diamond-cubic Ge [Fd-3m, no. 227], N<sub>Ge</sub>–Si<sub>Ge</sub> center, experimental lattice constants, q = +1, C_3v point group / r2SCAN / defect bond length d_N-Si from a single-k-point calculation in the 64-site supercell 1.912 Å / total magnetic moment (spin contribution) 0 μB
quartz (SiO<sub>2</sub>) [P3<sub>2</sub>21, no. 154], N<sub>O</sub>–Sn<sub>Si</sub> center, C1-symmetric defect with net charge 0 / HSE06 at r2SCAN's lattice / d(N–Si) at the defect 1.714 Å